DFT results

crystal, system, functional, remark, result
a-SiO2 with 4.1 Si-CH3 groups/nm², "etch step (*O)3Si(CH3) + H2O(g) → (*O)3Si(OH) + CH4(g) (H2O replacing CH3), at the silicon atom originally bound to oxygen at 1.62, 1.64 and 1.67 Å and to carbon at 1.85 Å, with the 1.85 Å bond being cleaved, 1.45 nm² slab model", r2SCAN+rVV10, not checked against measurements; may include the release of crowding strain; one patch of a glass that a learned potential made; one site of one small amorphous model, "reaction energy (from the separated reactants to the separated products) -1.24 eV; reaction energy (from the separated reactants to the adsorbed products, before desorption) -1.44 eV; desorption energy of the gaseous product 0.20 eV"
adsorbed CO layer on N-terminated ε-phase TaN(10-11), 1.12 nm² surface supercell, rev-vdW-DF2, not checked against measurements, mean adsorption energy per adsorbate (negative if bound) (14.3 per nm²) -0.90 eV
clean AlN(000-1)-2×2 with Al adatoms, "reaction NH3(g) → NH2* + H* (dissociative adsorption; NH2 goes to the Al adatom and H to the N rest atom) at an adatom and the nearest rest atom (bare Al and bare N), 1.00 nm² cell", HSE06-D3(BJ)//r2SCAN+rVV10, not checked against measurements, adsorption energy before reaction (negative if bound) -1.91 eV; reaction energy (from the separated reactants to the product) -3.24 eV
polar o-ZrO2 co-doped on the cation sublattice with Y (6.25%) and Nb (6.25%), "coherent with the (001) plane of the polar phase at 0% biaxial strain, in its own most stable orientation, one SQS supercell (Zr28Y2Nb2O64)", r2SCAN+rVV10, not checked against measurements, energy relative to the polar Pca21 film 0.0 meV per formula unit